DFT results

According to WC, CuTi2Sb3 [P-4m2] (on the lattice of CuTa2Sb3) has a density of states within about 0.2 eV of the Fermi energy of 0.794 states/eV per atom.